First-principles data

bond scission of adsorbed NCCN that gives CCN* and N* on ruthenium (10-15) | harmonic transition-state theory on r2SCAN+rVV10//rev-vdW-DF2 (remark: the same calculation in rev-vdW-DF2 missed its lab check on barriers) | log10 of the forward rate constant in s⁻¹ (200 °C): 3.1 | log10 of the forward rate constant in s⁻¹ (300 °C): 5.0 | log10 of the forward rate constant in s⁻¹ (400 °C): 6.3 | log10 of the backward rate constant in s⁻¹ (300 °C, per site at unit coverages): -7.5